Simulation summary

Q: What does r²SCAN give for Li2TiTeO6 (No. 146)?
A: The magnetization M is 0.00 Bohr magnetons per atom.

Q: What does r2SCAN, of the electrons alone, at long wavelengths give for RbPt2S3 (R-3m)?
A: The birefringence magnitude is 1.116.

Q: What does r2SCAN+rVV10 give for CdCrO4 (Cmcm)?
A: The theoretical smallest direct band-gap energy E_g,dir is 2.41 eV.

Task: estimate the r2SCAN+rVV10 result for KScO2 (No. 166).
Answer: formation energy from the elements -3.10 eV per atom

Q: What does r²SCAN give for MgTi3N4 (No. 65)?
A: The phonon-limited electrical resistivity at 300 K in the lowest-resistivity direction is 29.04 μΩ·cm.

Q: What does r²SCAN give for chalcopyrite CdSnAs2?
A: The volume is 28.4 Å³/atom.

Task: estimate the GGA-PBEsol result for Ca3SiBr3 (Pm-3m).
Answer: D_calc 3.17 g/cc and D(E_F) 0.59 per eV per atom

Task: estimate the the Bethe-Salpeter equation (on r2SCAN's bands) result for Y2ONCl (No. 156).
Answer: BSE binding energy of the lowest singlet exciton 0.490 eV and energy of the lowest singlet exciton relative to the lowest triplet 50.8 meV

Task: estimate the an independent-particle absorption spectrum (r2SCAN+D3, shifted to HSE06's gap) result for Rb3NbS4 (I-43m).
Answer: photon energy at which the absorption coefficient reaches 1 μm⁻¹ 3.22 eV, ε_∞ (IPA) 4.13, difference in optical absorption threshold between polarizations 0.00 eV and theoretical energy of the absorption threshold above the fundamental gap 0.00 eV

Task: estimate the r²SCAN result for dolomite-type SrSn(BO3)2 (No. 148).
Answer: electron effective mass m* 0.65 m_0

Q: What does r²SCAN give for CaCoO3 (No. 74)?
A: The largest local moment is 1.94 μ_B, the magnetic polarization J is 0.56 T, the Fermi-level spin polarization magnitude is 39 % and the energy change from FM to the most stable non-FM ordering is 27 meV per magnetic atom.

Task: estimate the HSE06 result for CsAgPbF6 (No. 149).
Answer: theoretical smallest direct band-gap energy E_g,dir 3.06 eV

Q: What does r²SCAN give for Sr3Ga2TiO8 (No. 7)?
A: The magnetization M is 0.00 Bohr magnetons per atom.

Task: estimate the r²SCAN result for NaSb(BO3)2 (No. 167).
Answer: theoretical smallest direct band-gap energy E_g,dir 4.79 eV

When Tl2CdSiTe4 (I-42m) is measured, the density is 7.075 g/cm³ (tetragonal, X-ray density).
Q: What does GGA-PBEsol give for Tl2CdSiTe4 (No. 121)?
A: The D_calc is 7.26 g/cc.

Task: estimate the the Bethe-Salpeter equation (on r2SCAN's bands) result for LiAs2O3I (P321) (gap: HSE06).
Answer: BSE binding energy of the lowest singlet exciton 0.372 eV, energy separation from S_1 to the first bright excitonic state 0.000 meV, splitting between the lowest singlet and the first non-dark singlet 0.000 meV, total oscillator strength of the lowest bright exciton 7.31 per nm³, oscillator strength of the first bright exciton along its strongest polarization direction 11.0 per nm³ and energy of the lowest singlet exciton relative to the lowest triplet 206.1 meV

Q: What does r2SCAN+rVV10 give for TlPbCl3 (No. 161) (remark: without LO-TO splitting)?
A: The highest Γ-point phonon frequency is 247 cm^-1.

Task: estimate the r²SCAN result for Nb3Re2 (No. 123).
Answer: magnetization M 0.00 Bohr magnetons per atom

Task: estimate the r²SCAN result for CaZr(BO3)2 (No. 148).
Answer: volume 11.3 Å³/atom

Q: What does r²SCAN give for SrPt6P2 (Pa-3)?
A: The D_calc is 14.20 g/cc, the decomposition energy ΔE_d (compound minus competing phases) is -39 meV atom⁻¹, the crystal binding energy relative to isolated atoms is 5.49 eV per atom and the D(E_F) is 0.36 per eV per atom.

Q: What does r²SCAN give for LaPt2Hg2 (No. 139)?
A: The magnetization M is 0.00 Bohr magnetons per atom.

Task: estimate the r²SCAN result for kesterite Ag2ZnGeS4 (No. 82).
Answer: total (electronic + ionic) dielectric constant 9.2

Task: estimate the r2SCAN+rVV10 result for Lu3Ir (No. 62).
Answer: ħω_p (largest principal component) 2.24 eV and ħω_p,max − ħω_p,min 0.15 eV

Q: What does linear response in PBEsol give for C15 CaAl2 (Fd-3m)?
A: The electron-phonon coupling constant λ is 0.33.